Crystal & Space group & Case & Functional & Mean distance to the closest neighbouring atom [Å] & Mean Sb-site bond distance (CN = 4) [Å] \\
\hline
BaRu2SbP & No. 107 & on the lattice of BaRu2AsP & r2SCAN & 2.558 & 2.557 \\